First-principles data

formula, space group, system, functional, remark, result
alpha-quartz SiO2, -, "Li_i–Ge_Si, charge 0, spin 1/2, about C1 symmetry, nucleus: O with 1 Si at 1.61 Å, 1 Li at 1.87 Å and 1 Ge at 1.88 Å, 1.88 Å from the atom with the most spin", r2SCAN on HSE06 geometries, this charge is never the stable one; in a test radical the isotropic part was over 25% off the all-electron value, Fermi contact hyperfine coupling a_iso of ¹⁷O -24.3 MHz; anisotropic ¹⁷O hyperfine coupling constant b (A∥ = a + 2b) -1.92 MHz
Co substituting for Al at the Σ3 (112)[1-10] symmetric tilt grain boundary in CsCl-type RhAl, -, "substituting for Al 1.3 Å from the boundary plane, one solute atom per 0.87 nm²", r2SCAN, not checked against measurements, energy of the segregated solute minus that of the solute on a substitutional site in bulk RhAl -0.22 eV
Ni1 Si2, Fm-3m, "H interstitial migration, no tunneling", r2SCAN + harmonic transition-state theory, "not checked against measurements; most of the impurity would be trapped at vacancies, so a measured diffusivity would be lower; reaching this path from the most stable site may cost more", log₁₀[D(100 °C)/(m² s⁻¹)] -9.0; log₁₀[D(400 °C)/(m² s⁻¹)] -7.9; log₁₀[D(800 °C)/(m² s⁻¹)] -7.6; Arrhenius activation energy Ea of diffusion at 400 °C 0.13 eV; common logarithm of the diffusion frequency factor D₀ in m²/s at 400 °C -6.9
amorphous Ga-Zn oxide (Ga:Zn = 1:2), -, "O atom (bonded to 4 Zn; 2.84 Å from the defect) at an O vacancy (charge +2; the missing O was bonded to 2 Ga and 2 Zn; nearest metals Zn at 2.1 Å, Ga at 2.5 Å, Ga at 2.6 Å, Ga at 2.6 Å and Zn at 2.7 Å)", r2SCAN, such values missed their lab check; a learned potential made the glass, ¹⁷O quadrupolar coupling constant C_Q 2.57 MHz; asymmetry parameter of the nuclear quadrupole interaction 0.73
a shorted capacitor of tetragonal (P4mm) PbZr0.5Ti0.5O3 (001) between TiN(001) electrodes, -, "16 cation planes thick, ending in (Zr,Ti)O2 below and PbO above, ordered alloy, rock-salt TiN strained to fit the film, abrupt single-domain model, polarized away from the top interface", r2SCAN+rVV10, "not checked against measurements; the electrode is strained by up to 5.5%; sensitive to spin; carriers spilled into the film in r2SCAN+rVV10, so barriers and fields reflect a pinned band edge, not the interface", electric flux density at the center of the film 80.6 μC/cm²
the reaction N2H4* → NH2NH* + H* on Ir(211) precovered with 1.6 (Cp) per nm², -, 1.82 nm² cell, RPBE//rev-vdW-DF2, any barrier to entering the layer is left out, "transition-state level on the energy profile, with the gas-phase reactant as zero -0.04 eV"
B out-diffusion at the Si/Ti-terminated C54-TiSi2(131) surface, -, "axes a < b < c, 1.4 B atoms/nm², from its most stable site 2.15 to 4.3 Å deep to that up to 2.15 Å deep", RPBE + harmonic transition-state theory on rescaled rev-vdW-DF2 geometries and vibrations, not checked against measurements; the saddle leads to a state with a displaced host atom, log₁₀(k/s⁻¹) at 200 °C 7.3; log₁₀(k/s⁻¹) at 300 °C 8.3; log₁₀(k/s⁻¹) at 400 °C 9.0
SiF3I* → SiF2I* + F* on the Mo/Si-terminated (110) surface of tetragonal MoSi2, -, -, optB88-vdW//rev-vdW-DF2, "the same calculation in rev-vdW-DF2 missed its lab check; only an estimate, as no saddle converged", "forward activation barrier from the adsorbed reactant 0.48 eV; transition-state level on the energy profile, with the gas-phase reactant as zero -0.36 eV"
amorphous indium gallium zinc oxide with an atomic ratio of In:Ga:Zn = 1:1:2, -, "Zn atom (bonded to 4 O; 3.72 Å from the defect) at an O vacancy (charge +2; the missing O was bonded to 1 Ga and 3 Zn; nearest metals Zn at 2.2 Å, Zn at 2.3 Å, Zn at 2.3 Å, Ga at 2.7 Å and Zn at 3.2 Å)", r2SCAN, "not checked against measurements; a learned potential made the glass; without the cell's charged background, about 0.2 eV higher per unit of positive charge; with the core hole its sign may differ", initial-state Zn 1s core-level binding energy shift relative to the Zn average in the defect-free film -0.01 eV; initial-state chemical shift of the Zn 1s XPS binding energy from the same atom's defect-free value -0.02 eV
Ta, Im-3m, "randomly distributed Ge_Ta substitutional defects, 12.0 per 100 lattice sites", PBEsol, -, "root-mean-square displacement of atoms from their ideal lattice positions 0.11 Å; largest eigenvalue of the strain tensor relative to the volume-matched perfect crystal, in any cell, accurate to within 2 points 0.6 %"
alpha-Al2O3, R-3c, "Hf_Al–Hf_Al, charge -2", r2SCAN, -, Bader charge on a single O atom at 5.1 Å from the defect centre -1.65 e; Bader charge on a single Al atom at 5.6 Å from the defect centre 2.51 e
transition state of the gas-phase abstraction Cu(Me-amd) + O → Cu(CH3NC(CH3)NCH2) + OH, -, "triplet path; Me-amd: N,N'-dimethylacetamidinate", ωB97X-D3(BJ), -, modulus of the imaginary frequency ω‡ 1806 cm⁻¹; copper–oxygen interatomic distance for the additional bond joining the reactants 1.80 Å; MBO(Cu–O) for the additional bond between reactants 1 and 2 0.96; sum of Hirshfeld atomic charges Σq over the fragment from reactant 1 0.43 e; Nα − Nβ on the first reactant fragment 1.28
amorphous HfO2 with 6.7 OH per nm², -, "surface O atom (bonded to 3 Hf, and to Hf of the adsorbate; 2.6 Å below the adsorbate-free surface's top heavy atom) beside the adsorbed product of the step O-H* + O-Hf(NEtMe)3* → (O)2Hf(NEtMe)2* + HNEtMe (earlier: Hf(NEtMe)4 binds at O-H and loses NEtMe as HNEtMe), coverage 0.84 per nm²", r2SCAN ΔSCF on r2SCAN+rVV10 geometries, "its lab check passed, but had no case like this; one small patch, and a learned potential made the glass; the product may have lower forms", "O 1s BE (vs. E_vac of the adsorbate-free surface, one-point calibration to experiment) 534.87 eV; ΔEB(O 1s) relative to the substrate line 0.52 eV; initial-state contribution to the O 1s core-level shift relative to the substrate peak 0.44 eV; screening component of the substrate-referenced oxygen 1s binding-energy shift 0.08 eV"
amorphous In-Ga-Zn oxide (In:Ga:Zn = 1:3:6), -, "Zn atom (bonded to 4 O; 3.76 Å from the defect) at two interstitial H from a split H2 (charge 0; as one H on metal and a hydroxyl; the metals nearest to either H are Zn at 1.7 Å, Zn at 1.8 Å, Ga at 2.3 Å, Zn at 2.5 Å and In at 2.7 Å)", LAK on r2SCAN geometries, such values missed their lab check; a learned potential made the glass, ⁶⁷Zn NMR quadrupolar coupling parameter C_Q -18.2 MHz
interstitial O near the interface of amorphous HfO2 on amorphous In2O3, -, "3.0 Å into the amorphous HfO2 from interface 2, bonded to 3 Hf + 1 O at charge 0, bonded to 3 Hf at charge -2", HISS, one site in one model; shallow levels aren't counted, "most stable defect charge state with the Fermi energy at the amorphous In2O3 valence-band edge 0.00 e; equilibrium defect charge in the n-type limit, EF = EC of amorphous In2O3 -2 e"
gaseous Ru(CO)3(NMe3), -, name: tricarbonyl(trimethylamine)ruthenium, binary-encounter-Bethe (BEB) theory on G0W0 levels//ωB97X-D3(BJ), not checked against measurements, peak electron-impact total ionization cross section (TICS) 27.6 Å²; electron energy at the ionization cross section maximum 80 eV